Computed values

Crystal  Symmetry  Case  Functional  Remark  Result
hexagonal ordered W0.5Mo0.5S2  #187  (0001) biaxial strain, ε = +1%  PET-OMat-S+D3(BJ) (machine-learned potential)  -  softest optical mode frequency at q = 0 (negative if unstable) 25.65 1/cm
tetragonal Hg2 Pt1  #123  -1.5% strain applied along the [110] axis  r2SCAN  -  softest optical mode frequency at q = 0 (negative if unstable) 50.15 1/cm
Cd2SSe  P3m1  +1.5% uniaxial strain along [0001], other dimensions held  Stillinger-Weber (force field)  -  softest optical mode frequency at q = 0 (negative if unstable) 83.84 1/cm
rhombohedral ordered Mg0.5Zn0.5O  #166  (0001) biaxial strain, ε = -0.75%  PBE  -  softest optical mode frequency at q = 0 (negative if unstable) 152.9 1/cm
hexagonal Cd1 S1  #186  lattice parameters set to CdSe values  PBE  -  softest optical mode frequency at q = 0 (negative if unstable) 49.70 1/cm
tetragonal F2 Hf1 Te1  #123  -  MS2  doubtful  softest optical mode frequency at q = 0 (negative if unstable) -96.70 1/cm
monoclinic Au2 Cu1 Sn1  #11  -  PET-MAD-S 1.6 (machine-learned potential)  -  softest optical mode frequency at q = 0 (negative if unstable) 41.86 1/cm
LaLuO3  P3m1  +2.25% shear strain between [0001] and [1-100]  PBE  -  softest optical mode frequency at q = 0 (negative if unstable) 92.44 1/cm; ⟨ε_∞⟩ 4.500
InGaSb2  P3m1  -  PW91  -  softest optical mode frequency at q = 0 (negative if unstable) 33.00 1/cm
Y3Sc2AlN6  P3m1  -  PET-OMat-S (machine-learned potential)  -  softest optical mode frequency at q = 0 (negative if unstable) 74.60 1/cm
trigonal C2 Nb3 V1  #156  applied [0001]–[11-20] shear of +1.2%  PBE  -  softest optical mode frequency at q = 0 (negative if unstable) 56.87 1/cm
wurtzite CdSe  -  +2% strain applied along the [0001] axis  PET-OMAD-S+D3(BJ) (machine-learned potential)  -  softest optical mode frequency at q = 0 (negative if unstable) 30.15 1/cm
cubic C1 Rh3 Sc1  #221  -  PBEsol  -  softest optical mode frequency at q = 0 (negative if unstable) 131.1 1/cm
hexagonal WSi2  #180  (11-20) biaxial strain, ε = +2%  PBEsol  -  softest optical mode frequency at q = 0 (negative if unstable) 142.5 1/cm
Ru4SiGe3  R3  -  PET-OMat-S (machine-learned potential)  -  softest optical mode frequency at q = 0 (negative if unstable) 114.2 1/cm
Hf1 S1 Te1  -  2D form, +0.5% in-plane biaxial strain  PBE  -  softest optical mode frequency at q = 0 (negative if unstable) 85.62 1/cm